Calculated properties

- interstitial C at the Si-terminated NiSi2(111)/N-terminated TiN(111) coincidence interface, areal solute density 1/0.88 nm⁻², commensurate 7:12 surface cells, θ = 10.9°, ε(TiN) = -2.8%, -2.8%: DFT-r2SCAN (remark: not checked against measurements; an idealized interface, with no sites tried inside the TiN; the conductor would break within itself first; the fracture surfaces are metastable) free-surface segregation energy from an interstitial site in bulk NiSi2 (negative if bound) (solute on the NiSi2 fracture surface) -2.62 eV